Simulation summary

HSE06 predicts that a molybdenum–sulfur divacancy (V_Mo–V_S) in 2H-molybdenum disulfide (P6_3/mmc, No. 194) (remark: v_Mo–v_S(-3) may not be converged) has a (-3/-2) triple acceptor level above the valence band of 1.38 eV and a (-3/-2) triple acceptor level below the conduction band of 0.05 eV.